Calculated properties

optB88-vdW gives ordered Hf0.5Ti0.5PtSe3Te (P1, #1) (remark: doubtful: it includes the strain energy of another functional's geometry) a mixing enthalpy with respect to Cm TiPtSe3Te and Cm HfPtSe3Te of 1.340 meV atom⁻¹. LDA predicts that neutral O_i in MnZnY2O6 (C2/m, #12) (pure-element reservoirs, 40-atom supercell) (remark: doubtful: it includes the strain energy of another functional's geometry) has an E_f of 2.4 eV. r2SCAN gives Na substituting for Ca in CaAgCu4 (F-43m) (1 in 4) a density of states within about 0.4 eV of the Fermi energy of 0.335 states/eV per atom. r2SCAN predicts that Ga2NiFe (P4/mmm, #123) has a density of states within about 0.4 eV of the Fermi energy of 0.463 states/eV per atom.